Calculated properties

When KLiU2S4 in Cmcm is calculated with HSE06 hybrid DFT, the computed band gap is 0.7 eV.
We ran HSE06 hybrid DFT on C6H18Cl2N6Pt in P21/c and found that its computed band gap is 4.3 eV.